First-principles data

At the AM05 level, orthorhombic Cs2AuAs (cesium gold arsenide) (space group Cmcm) (biaxially strained by +1.5% in the (001) plane, cell otherwise fixed) shows a computed smallest direct gap of 0.985 eV.
At the PBEsol level, rhombohedral KInCl3 (potassium indium chloride) (space group R3) (biaxially strained by +1% in the (0001) plane, cell otherwise fixed) (remark: without LO-TO splitting) shows a top optical phonon of 246 cm-1.
According to GW (G₀W₀@PBEsol), H2CdO2 (space group Cm) (+3% biaxial strain in the (001) plane) has a computed smallest direct gap of 3.421 eV.
According to PBEsol, monoclinic TaTiGe2 (tantalum titanium germanide) (space group P2/m) (remark: without LO-TO splitting) has a top optical phonon of 295 cm-1.
According to HSE06, tetragonal Zr3Mn2Pd intermetallic (space group P4/mmm) has an energy of formation of 0.10 eV/atom.
At the PBEsol level, rhombohedral Ti3Mo2 intermetallic (space group R-3m) (biaxially strained by +2% in the (0001) plane) shows a lowest optical phonon at the zone centre (negative if imaginary) of 150.7 cm⁻¹.
According to r²SCAN, monoclinic Ti2Mo2N3 (titanium molybdenum nitride) (space group C2/m) has a computed band gap of 0.00 eV.
At the GFN1-xTB (tight binding) level, tetragonal Ga8As7Sb (space group P-4m2) shows a volume of 24.7 Å³/atom.
According to DD-r2SCANH, hexagonal ZrS2 (zirconium sulfide) (space group P63mc) (uniaxially strained by +2.4% along [0001]) (remark: doubtful: the step to a band edge, which was taken from another method's bands, may not hold here) has a computed band gap of 2.04 eV. Experiment gives unstrained ZrS2 (P-3m1) a band gap of 1.7 eV.
At the r2SCAN+D3(BJ) level, Sr2ZnSbBi (space group Cmc21) (remark: doubtful: it includes the strain energy of another functional's geometry) shows an energy of formation of -0.91 eV/atom.
At the r2SCAN+D3(BJ) level, tetragonal In2Ga3Sb5 (indium gallium antimonide) (space group I-4m2) shows a volume of 30.8 Å³/atom.
At the SevenNet-l3i5 (machine-learned potential) level, Cu3N (space group Pm-3m) shows a lowest optical phonon at the zone centre (negative if imaginary) of 83.91 cm⁻¹.
At the DD-RSH-CAM level, rhombohedral RbYSeTe (space group R3m) shows a computed smallest direct gap of 3.389 eV.
At the WC level, tetragonal Ba2CaAu intermetallic (space group P4/mmm) (in the Ba2SrAu lattice) shows a density of states within about 0.2 eV of the Fermi level of 1.146 states/eV per atom and a mean Fermi velocity of 3.077 10⁵ m/s.
At the MACE-MPA-0 (machine-learned potential) level, orthorhombic TaTiN2 (tantalum titanium nitride) (space group Pmma) shows a shear modulus (Hill average) of 145.0 GPa, a Young's modulus (Hill average) of 377.7 GPa, a Poisson's ratio (Hill average) of 0.302, a longitudinal speed of sound in a polycrystal of 7.061 km/s, a transverse speed of sound in a polycrystal of 3.757 km/s and an elastic Debye temperature of 572.9 K.
According to r²SCAN, tetragonal CaAg3Ga intermetallic (space group I4mm) has a density of states within about 0.2 eV of the Fermi level of 0.394 states/eV per atom, a Drude plasma energy (mean over directions) of 5.684 eV, a Drude plasma energy (in the basal plane) of 5.606 eV, a Drude plasma energy (along c) of 5.839 eV, a resistivity times mean free path, ρλ (mean over directions) of 13.05 10⁻¹⁶ Ω m² and a resistivity times mean free path, ρλ (in the basal plane) of 13.16 10⁻¹⁶ Ω m².